DFT results

Compound, Space group, Theory, Number of 6p electrons per bismuth atom in filled states, Band center ε_6p − E_F of occupied Bi states [eV]
tetragonal Pd3Ag4Bi, #139, r2SCAN meta-GGA, 3.4, -3.71